Computed values

| crystal | space group | case | method | remark | result |
|---|---|---|---|---|---|
| AgCu2 | - | (11-20) film, about 8 Å thick ({211} on the underlying cubic axes), with Al for the outermost Ag | GGA-PBEsol | - | average nearest-neighbor distance 2.515 Å; thickness t measured between outermost atomic centres 7.199 Å; dNN between a substituted site and the rest of the film 2.481 Å |
| ordered HgS0.5Te0.5 | I-42d, #122 | (110) facet, 8.8 Å thick film | GGA-PBEsol | - | valence band maximum below the vacuum level 5.2 eV |
| MoZr2HfC4 | R3m, #160 | (11-20) facet, 8.1 Å thick film | BLYP | doubtful: it includes the strain energy of another functional's geometry | surface energy γ 2.6 J m⁻² |
| SnZrS2Te2 | Cm, #8 | Zr_i^{0}, 24-atom host supercell | r²SCAN | - | maximum host-atom displacement 0.501 Å |